{"compound": "rucklidgeite (PbBi2Te4)", "lab value": "formation enthalpy -168.5 kJ/mol, or -0.2495 eV/atom (298 K)", "method": "rVV10", "E_f [eV atom⁻¹]": -0.28}
{"compound": "orthorhombic LaIrC2", "space_group": "#63", "method": "r2SCAN meta-GGA", "E_f [eV atom⁻¹]": -0.45}
{"compound": "tetragonal YPt2B2C", "space_group": "#139", "method": "DFT-LDA", "remark": "doubtful: it includes the strain energy of another functional's geometry", "E_f [eV atom⁻¹]": -0.65}
{"compound": "RbNa2OCl", "space_group": "P4/mbm", "method": "r2SCAN meta-GGA", "E_f [eV atom⁻¹]": -1.58}
{"compound": "In7AlP8", "space_group": "R3m", "method": "MS1", "remark": "doubtful: it includes the strain energy of another functional's geometry", "E_f [eV atom⁻¹]": -0.29}
{"compound": "monoclinic InAl2GaAs2Sb2", "space_group": "#6", "method": "r2SCAN+D3(BJ)+SOC", "E_f [eV atom⁻¹]": -0.33}
{"compound": "tetragonal MnOsSi4", "space_group": "#123", "method": "MACE-MPA-0 (machine-learned potential)", "E_f [eV atom⁻¹]": -0.29}
{"compound": "orthorhombic Li2CdSiS2Te2", "space_group": "#42", "method": "GGA-PBEsol", "E_f [eV atom⁻¹]": -0.70}
{"compound": "monoclinic LaHgHfAs3", "space_group": "#11", "method": "GGA-PBEsol", "E_f [eV atom⁻¹]": -0.82}
{"compound": "orthorhombic Y2SSe2", "space_group": "#71", "method": "r2SCAN meta-GGA", "E_f [eV atom⁻¹]": -2.26}
{"compound": "hexagonal YHAt2", "space_group": "#194", "method": "optB86b-vdW", "remark": "doubtful: it includes the strain energy of another functional's geometry", "E_f [eV atom⁻¹]": -1.22}
{"compound": "monoclinic NaHS", "space_group": "#11", "lab value": "NaHS (R-3m): formation enthalpy -236.4 kJ/mol (298 K)", "method": "GGA-PBEsol", "E_f [eV atom⁻¹]": -0.71}